Computed values

CaCl₂, (001)-oriented slab, ~10 Å thick, outermost Ca replaced by Sr by LDA => ionization energy 6.1 eV
rhombohedral InGaAl₂S₆ (R3, #146) by r2SCAN+D4 => enthalpy of formation -1.0 eV per atom
orthorhombic TiMoSi₄ (F222, #22), Nb_Mo, 1/6 substitution by LDA (remark: doubtful: it includes the strain energy of another functional's geometry) => ΔE_sub -0.3 eV
orthorhombic Ta₂WMoP₄ (Amm2, #38), neutral Vac_Ta (site 1 of 2), 24-atom supercell, elemental reference states by r2SCAN+D3(BJ)-ATM (remark: doubtful: it includes the strain energy of another functional's geometry) => energy of formation 3.7 eV
1T-HfS2 (P-3m1), sheet, 5 layers by vdW-DF-cx => ionization energy 6.2 eV
PbSO3 (P21/m) by r2SCAN+rVV10 => theoretical minimum direct energy gap 3.709 eV
rhombohedral Al₆C₃N₂ (R3̄m, #166), neutral N_Al (next to 1 C and 3 N), 33-atom supercell, elemental reference states by PET-OMat-S (machine-learned potential) => energy of formation 5.0 eV
RuNiAl3 (I4mm), (100) surface, 7.6 Å film by r²SCAN => WF 4.1 eV
hexagonal RbMo₃Te₃ (0001) (P6₃/m, #176), d_slab = 6.9 Å by GGA-PBEsol => WF 4.1 eV
monoclinic HfZrS₄ (C2/m, #12) by LDA => theoretical minimum direct energy gap 0.548 eV
hexagonal SiC (P6₃/mmc, #194) by PBE+rVV10L (remark: doubtful: it includes the strain energy of another functional's geometry) => enthalpy of formation 0.5 eV per atom; vs expt.: SiC (β, cubic, F-43m): formation enthalpy -65.3 kJ/mol (298 K)
chalcopyrite MgSnAs₂ (110), d_slab = 8.7 Å by MACE-MPA-0 (machine-learned potential) => surface energy γ 0.5 J/m^2
HfNbSeSTe₂, Bi_Se in a sheet, 1/6 substitution by r²SCAN => DOS near E_F (about ±0.4 eV) 0.432 states/eV per atom
MgZnO2 (Cm), Li substituting for Mg, under -2% of biaxial strain in the (10-10) plane, 11.1% Li by GGA-PBE => theoretical widest band gap in the vicinity of the Fermi level 1.936 eV, theoretical HOMO-LUMO energy gap ΔE_HL 0.000 eV; vs expt.: Mg0.5Zn0.5O (alloy): band gap 4.5 eV (film)
stranskiite (CuZn₂As₂O₈), (001)-oriented surface, d_slab = 6.3 Å by PBE+D3(BJ) => ionization energy 7.8 eV
tetragonal TiHf₂C₂N (I4mm, #107), Zr_Hf (next to 2 C and 4 N), 1/10 substitution by GGA-PBEsol => lattice parameter a 3.172 Å, lattice constant c 13.50 Å, average nearest-neighbor distance at the 6-coordinate dopant site 2.267 Å, change in average atomic volume 0.266 %